Calculated properties

BEEF-vdW on rev-vdW-DF2 geometries gives an ordered monolayer of the carboxylic acid C19H38O2 (R-COOH → RCOO* + ½ H2, R = octadecyl) on bare RuAl(110) (5.32 molecules per nm², 2 per cell) (remark: this kind of calculation missed its lab check; r2SCAN+rVV10's magnetism here may be an artefact; such changes were mostly too negative) a ΔΦ of -1.47 eV.

r²SCAN+rVV10 on rev-vdW-DF2 geometries gives an ordered monolayer of the thiol C11H24S (R-SH → RS* + ½ H2, R = undecyl) on bare Ta(110) (5.21 molecules per nm², 2 per cell) (remark: this kind of calculation missed its lab check; such changes were mostly too negative) a ΔΦ of -2.69 eV.

rev-vdW-DF2 gives an ordered monolayer of the amine C8H19N (R-NH2 → RNH2*, R = octyl) on bare β-Ga2O3(010) (4.37 molecules per nm², 3 per cell) (remark: this kind of calculation missed its lab check; such changes were mostly too negative; includes a rearrangement of the surface) a coating-induced vacuum level shift without band bending of -2.53 eV.

optB88-vdW on rev-vdW-DF2 geometries gives an ordered monolayer of the alcohol C4H10O (R-OH → RO* + H*, R = butyl, H* on a surface anion) on unpassivated (10-10) face of wurtzite ZnO (4.47 molecules per nm², 3 per cell) (remark: this kind of calculation missed its lab check; such changes were mostly too negative; protons moved, so the layer isn't quite the equation's product) a coating-induced vacuum level shift without band bending of -1.23 eV.

r²SCAN+rVV10 on rev-vdW-DF2 geometries gives an ordered monolayer of the carboxylic acid C7H6O2 (R-COOH → RCOO* + ½ H2, R = phenyl) on unmodified titanium (0001) (4.49 molecules per nm², 2 per cell) (remark: this kind of calculation missed its lab check; r2SCAN+rVV10's magnetism here may be an artefact; such changes were mostly too negative; a carboxylate has bent over, and binds through its carbon too; without spin, though the layer may be magnetic) a ΔΦ of -1.58 eV.

r²SCAN+rVV10 on rev-vdW-DF2 geometries predicts that an ordered monolayer of the phosphonic acid C6H6F9O3P (R-PO(OH)2 → RPO3H* + ½ H2, R = 1H,1H,2H,2H-perfluorohexyl) on unmodified silver (111) (2.32 molecules per nm², 1 per cell) (remark: this kind of calculation missed its lab check; such changes were mostly too negative) has a ΔΦ of 0.78 eV.

r²SCAN+rVV10 on rev-vdW-DF2 geometries gives an ordered monolayer of the carboxylic acid C11H5F17O2 (R-COOH → RCOO* + H*, R = 1H,1H,2H,2H-perfluorodecyl, H* on a surface anion) on pristine GaN(10-10) (2.03 molecules per nm², 1 per cell) (remark: this kind of calculation missed its lab check; such changes were mostly too negative) a coating-induced vacuum level shift without band bending of -0.38 eV.